When c-C(CH2CH3)(O)CHCCHCHCH/Ru(0001) is calculated with optB88-vdW//rev-vdW-DF2 (remark: the same calculation in rev-vdW-DF2 missed its lab check), the E_form (ref. CH4(g), H2O(g), H2(g)) is 6.62 eV.
When CHCCC on Mo(321) is calculated with optB88-vdW//rev-vdW-DF2 (remark: the same calculation in rev-vdW-DF2 missed its lab check), the formation energy (reference species: CH4(g), H2(g)) is 3.81 eV.